DFT results

Compound; Space group; Case; Theory; Remark; Result
Sn2SeSO10; C2, monoclinic; -; WC; -; cell volume per atom 14 A^3/atom
Mg5Zn (110); P4/mmm, tetragonal; 11.2 Å thick film; DFT-HSE06; -; calculated band gap 0.0 eV
Mo; -; (001) film, thickness: approx. 8 Å; DFT-PBEsol; -; workfunction 4.3 eV
Hf2AgCu; P4mm, tetragonal; neutral vacant Hf site (next to 4 Ag, 2 Cu and 8 Hf), relative to the pure elements, supercell of 32 atoms; DFT-HSE06; doubtful: it includes the strain energy of another functional's geometry; energy of formation 3.1 eV
ScTaFe4; F-43m, cubic; -; DFT-r2SCAN; -; length of lattice vector a 6.941 Å
InGa6P2N2Sb3; Cm; -; MVS; -; near-Fermi-level density of states (DOS, window half-width ≈ 0.4 eV) 0.086 states/eV per atom
Bi2Te3-type In2Te3; R-3m, rhombohedral; Sb substituting for In, 1 out of 14; r2SCAN+D3(BJ); doubtful: the cells may differ in a second way, such as a distortion that only some of them made, so their differences needn't come from the stated change; near-Fermi-level density of states (DOS, window half-width ≈ 0.4 eV) 0.121 states/eV per atom
La6AgGa; I4/mmm; -; PET-OMat-S (machine-learned potential); -; min. optical phonon freq. at Γ (imag. as negative) 48.49 cm-1